compound	space group	theory	result
TlNpSnBr6	P-31c	r²SCAN+U	electrons per atom (filled shells, Sn 5s) 2.0; band centre from the valence band top (filled shells, Sn 5s) -5.20 eV; electrons per atom (filled shells, Sn 5p) 1.4; electrons per atom (filled shells, Br 4p) 5.3; band centre from the valence band top (filled shells, Br 4p) -2.52 eV
Cs3KNa2As2	P3m1	r²SCAN+rVV10	electrons per atom (filled shells, Cs 5p) 5.9; band centre from the valence band top (filled shells, Cs 5p) -9.57 eV; electrons per atom (filled shells, K 3p) 6.0; band centre from the valence band top (filled shells, K 3p) -15.05 eV; electrons per atom (filled shells, As 4s) 1.8; band centre from the valence band top (filled shells, As 4s) -8.44 eV